Calculated properties

Within HSE06 ΔSCF on r2SCAN geometries, a Sb atom occupying an Y lattice site in cubic yttrium oxide (charge 0, on the Y site with 6 O at 2.28 Å, atom: O with 3 Y at 2.17 to 2.26 Å and 1 Sb at 2.52 Å, 2.5 Å from the defect) (remark: such values missed their lab check) is found to have an O 1s binding energy shift with respect to the pristine bulk of -0.43 eV. Within r2SCAN ΔSCF, an O atom (of a hydroxyl; neighbours In at 2.23 Å (which has 6 O), In at 2.35 Å (6 O), In at 2.41 Å (6 O); H at 0.971 Å; 0.97 Å from the defect) at interstitial H (charge +1; as a hydroxyl; nearest metals In at 2.5 Å, In at 2.6 Å, In at 2.6 Å, In at 2.9 Å and In at 3.1 Å) in amorphous InGaZnO_x (In/Ga/Zn molar ratio 10/1/1) (remark: a learned potential made the glass; without the cell's charged background, about 0.2 eV higher per unit of positive charge) is found to have an O 1s BE shift vs. mean O BE of the defect-free film of 1.45 eV. Within r2SCAN ΔSCF, an O atom (neighbours Zn at 1.88 Å (which has 3 O), Zn at 1.89 Å (4 O), Zn at 2.08 Å (4 O), In at 2.17 Å (5 O)) in low-density amorphous InGaZnO4 (5.24 g/cm³) (no defects, quench #1) (remark: not checked against measurements; a learned potential made the glass) is found to have an O 1s BE shift vs. mean O BE of the defect-free film of 0.39 eV. Within PBEsol ΔSCF on r2SCAN geometries, an O atom (bonded to 2 Hf at 1.96 to 2.00 Å and 1 Ti at 2.05 Å; 2.9 Å from the defect's centre; 2.0 Å into the monoclinic HfO2(010) from the electrode's outer plane) at O on N's site (in the electrode's outer plane) in a stack of monoclinic HfO2(010) between TiN(001) electrodes (remark: atoms' shifts narrowly missed their lab check; one small model of the interface; the stack has a lower, rebuilt form) is found to have an O 1s core-level shift (CLS) referenced to the same atom in the defect-free cell of 0.08 eV, an initial-state part of the defect-induced O 1s BE shift (same atom, with vs. without the defect) of 0.07 eV and a final-state component of the O 1s CLS vs. the same atom in the defect-free cell of 0.01 eV. An O atom (of a hydroxyl; neighbours Ga at 1.89 Å (which has 4 O), Ga at 1.95 Å (5 O); H at 0.974 Å; 0.97 Å from the defect) at interstitial H (charge -1; as a hydroxyl; nearest metals Ga at 2.5 Å, Ga at 2.5 Å, Ga at 2.6 Å, Ga at 2.7 Å and Ga at 2.7 Å) in amorphous Ga2O3 was studied in r2SCAN ΔSCF (remark: a learned potential made the glass; metals trap two of the electrons, and in HSE06 such forms are almost never as stable as charge +1; includes a lasting rearrangement of the glass; without the cell's charged background, about 0.2 eV higher per unit of positive charge), where its O 1s BE shift vs. mean O BE of the defect-free film equals 1.93 eV. An O atom (bonded to 1 Zn at 2.14 Å, 2 Hf at 2.17 to 2.33 Å and 1 In at 2.25 Å; 0.7 Å into the amorphous InGa3Zn2O8 from the interface) in a stack of HfO2 on InGa3Zn2O8 (both amorphous) was studied in r2SCAN ΔSCF on HSE06 geometries (remark: atoms' shifts narrowly missed their lab check; one small model of the interface), where its O 1s core-electron binding energy shift (ΔCEBE), with the a-InGa3Zn2O8 interior average set to zero equals -0.99 eV. Within PBEsol ΔSCF on HSE06 geometries, an O atom (bonded to 4 Zr at 2.18 to 2.44 Å; 2.1 Å into the amorphous ZrO2 from the interface) in a stack of amorphous ZrO2 on amorphous Al2O3 (remark: atoms' shifts narrowly missed their lab check; one small model of the interface) is found to have an O 1s core-electron binding energy shift (ΔCEBE), with the a-ZrO2 interior average set to zero of 0.10 eV, an O 1s binding energy shift without final-state screening, measured from the average line inside the amorphous ZrO2 of 0.20 eV and a screening contribution to the O 1s binding energy shift relative to the average in the amorphous ZrO2 interior of -0.10 eV. Within HSE06 ΔSCF on r2SCAN+rVV10 geometries, a surface O atom (bonded to H and 2 La; accepting an H bond from O; level with the surface's top heavy atom) of hydroxyl-covered hexagonal La2O3(0001) bearing 10.0 OH groups per square nanometer (remark: its lab check passed, but had no case like this; one of several forms of this termination; the surface is metastable, as it has a lower form; the substrate's O line converged slowly; a little less sure, as it converged slowly) is found to have an O 1s BE shift from the substrate signal of 2.12 eV. An Al atom occupying a Hf lattice site neighboring a Si atom occupying a Hf lattice site in baddeleyite-type hafnium oxide (charge -1, atom: O with 1 Si at 1.66 Å, 1 Al at 1.99 Å and 1 Hf at 2.15 Å, 1.7 Å from the defect) was studied in r2SCAN ΔSCF (remark: such values missed their lab check), where its O 1s core-level shift relative to the same site in the perfect crystal equals 0.69 eV, its ΔEB(O 1s) relative to the perfect-crystal O site average equals 0.44 eV, its initial-state O 1s binding-energy shift with respect to the corresponding site in the pristine crystal equals 0.16 eV and its final-state contribution to the O 1s core-level shift relative to the same site in the perfect crystal equals 0.53 eV. Within PBEsol ΔSCF on r2SCAN+rVV10 geometries, an O atom (bonded to H and C, and to Zr of the surface; donating an H bond to O) of intact adsorbed iPrOH on hydroxylated m-ZrO2(-111) slab with 4.5 bridge-bonded OH per nm² of surface (θ = 0.75 nm⁻²) (remark: not checked against measurements; a bond of the surface opens) is found to have a core-level O 1s binding-energy shift (relative to O bonded to H and C in gaseous iPrOH) of -1.47 eV. An O atom (in C5H8O2; bonded to H and C; accepting an H bond from O, donating an H bond to O) of reacted acetylacetone (enol) (inserted into a surface Si-Si bond) on Si(100)-(2×1) with every dimer capped by one OH and one H, the OH groups aligned on one side of the row (θ = 0.85 nm⁻²) was studied in r2SCAN ΔSCF on r2SCAN+rVV10 geometries (remark: not checked against measurements; other products may be lower), where its core-level O 1s binding-energy shift (relative to O bonded to H and C in gaseous Hacac) equals -1.07 eV, its initial-state part of the O 1s shift (relative to O bonded to H and C in gaseous Hacac) equals 0.26 eV and its final-state (screening) part of the O 1s shift (relative to O bonded to H and C in gaseous Hacac) equals -1.33 eV. Within PBEsol ΔSCF on HSE06 geometries, an O atom (bonded to 3 Hf at 2.05 to 2.14 Å; 5.8 Å into the amorphous HfO2 from the interface) in a stack of HfO2 on Al2O3 (both amorphous) (remark: atoms' shifts narrowly missed their lab check; one small model of the interface) is found to have an O 1s core-electron binding energy shift (ΔCEBE), with the a-HfO2 interior average set to zero of -0.34 eV, an O 1s binding energy shift without final-state screening, measured from the average line inside the amorphous HfO2 of -0.34 eV and a screening contribution to the O 1s binding energy shift relative to the average in the amorphous HfO2 interior of 0.00 eV. An O atom (bonded to 2 Al at 1.84 to 1.85 Å and 1 In at 2.13 Å; 3.7 Å from the defect's centre; 1.6 Å into the amorphous Al2O3 from the interface) at an O vacancy with added 2 H (charge +4; 0.3 Å into the amorphous InGaZn4O7 from the interface) in a stack of Al2O3 on InGaZn4O7 (both amorphous) was studied in HSE06 ΔSCF (remark: atoms' shifts narrowly missed their lab check; one small model of the interface; includes a wider rearrangement of the stack; atoms move off their sites; the passivant doesn't stay bonded at the defect), where its O 1s core-level shift (CLS) referenced to the same atom in the defect-free cell equals 1.02 eV. Within LAK ΔSCF on r2SCAN geometries, an O atom (neighbours Ga at 1.83 Å (which has 4 O), Ga at 1.86 Å (5 O), Zn at 2.24 Å (4 O)) in amorphous InGaZnO_x (In/Ga/Zn molar ratio 2/3/1) (no defects, quench #2) (remark: not checked against measurements; a learned potential made the glass) is found to have an O 1s BE shift vs. mean O BE of the defect-free film of -0.45 eV. A F atom occupying an O lattice site neighboring interstitial H in bromellite (beryllium oxide) (charge 0, atom: O with 4 Be at 1.63 to 1.67 Å, 2.7 Å from the defect) was studied in HSE06 ΔSCF on r2SCAN geometries (remark: such values missed their lab check), where its O 1s binding energy shift with respect to the pristine bulk equals 0.18 eV. An O atom (bonded to 1 Sn at 2.11 Å and 2 In at 2.15 to 2.22 Å; bonded to the added Sn; 6.7 Å into the amorphous In3GaZn2O8 from the interface) at Sn on In's site with added H (charge +2; 7.1 Å into the amorphous In3GaZn2O8 from the interface) in a stack of Al2O3 on In3GaZn2O8 (both amorphous) was studied in r2SCAN ΔSCF on HSE06 geometries (remark: atoms' shifts narrowly missed their lab check; one small model of the interface), where its O 1s chemical shift from the average binding energy in the bulk-like region of the amorphous In3GaZn2O8 in the absence of the defect equals 0.76 eV. Within PBEsol ΔSCF on r2SCAN geometries, a Mg atom occupying a Si lattice site neighboring an O vacancy in α-quartz silica (charge 0, atom: O with 3 Si at 1.77 to 1.82 Å, 1.8 Å from the defect) (remark: such values missed their lab check; an unsure alignment) is found to have an O 1s binding energy shift with respect to the pristine bulk of 2.37 eV. Within LAK ΔSCF on r2SCAN geometries, an O atom (bonded to 1 Ta at 1.97 Å and 2 Hf at 2.02 to 2.32 Å; 2.1 Å into the amorphous HfO2 from the electrode's outer plane) in a stack of amorphous HfO2 sandwiched between TaN(001) electrodes with 4.8 additional O atoms/nm² (remark: atoms' shifts narrowly missed their lab check; one small model of the interface; the stack has a lower, rebuilt form; the shift's zero is unsure by a few tenths of an eV) is found to have an O 1s core-level shift with respect to the mean binding energy in a-HfO2 3–5.5 Å from the metal of -0.46 eV. Within HSE06 ΔSCF on r2SCAN geometries, an O atom (neighbours In at 2.15 Å (which has 6 O), In at 2.19 Å (6 O), In at 2.25 Å (6 O), In at 2.27 Å (6 O)) in amorphous InGaZnO_x (In/Ga/Zn molar ratio 2/1/1) (no defects, quench #3) (remark: not checked against measurements; a learned potential made the glass) is found to have an O 1s BE shift vs. mean O BE of the defect-free film of -0.30 eV. Interstitial F neighboring interstitial O in 4H-silicon carbide (space group P63mc, No. 186) (4H polytype, charge -1, on the C site with 4 Si at 1.88 to 1.90 Å, atom: O with 1 C at 1.43 Å and 2 Si at 1.63 to 1.91 Å, part of the defect) was studied in r2SCAN ΔSCF (remark: such values missed their lab check), where its ΔEB(O 1s) relative to O_C (q = +2) equals -2.69 eV, its initial-state contribution to the O 1s core-level shift relative to substitutional O on the C site in charge state +2 equals -3.49 eV and its final-state component of the O 1s CLS (vs. O_C with q = +2) equals 0.80 eV. Within PBEsol ΔSCF on r2SCAN geometries, a C atom occupying an Al lattice site neighboring a Si atom occupying an Al lattice site in alpha-alumina (space group R-3c, No. 167) (charge +2, atom: O with 1 C at 1.30 Å and 1 Al at 2.02 Å, 1.3 Å from the defect) (remark: such values missed their lab check) is found to have an O 1s binding energy shift with respect to the pristine bulk of 3.02 eV. Within r2SCAN ΔSCF on HSE06 geometries, an O atom (bonded to 2 Si at 1.62 Å with an angle of 130°; 2.8 Å from the defect's centre; 2.4 Å into the amorphous SiO2 from the interface) at an O vacancy (charge 0; 3.8 Å into the amorphous SiO2 from the interface) in a stack of SiO2/Si(111) (remark: atoms' shifts narrowly missed their lab check; one small model of the interface) is found to have an O 1s chemical shift from the average binding energy in the bulk-like region of the amorphous SiO2 in the absence of the defect of -0.25 eV. An O atom (in CO; bonded to C) of reacted CoCp(CO)2 (split into C6H5CoO (on W) and CO (on W)) on clean (110) surface of tungsten (θ = 0.88 nm⁻²) was studied in PBEsol ΔSCF on r2SCAN+rVV10 geometries (remark: not checked against measurements; other products may be lower), where its core-level O 1s binding-energy shift (relative to O bonded to C in gaseous CoCp(CO)2, after adding the adsorbate-free surface's work function) equals -2.97 eV. An O atom (bonded to 2 Ge of the surface) of reacted O2 (split into 2 × O (on Ge)) on clean Ge(100)-p(2×2) surface with asymmetric dimers (θ = 0.78 nm⁻²) was studied in HSE06 ΔSCF on r2SCAN+rVV10 geometries (remark: not checked against measurements; other products may be lower), where its shift in O 1s core ionisation energy relative to oxygen attached to 2 H in H2O gas equals -5.43 eV.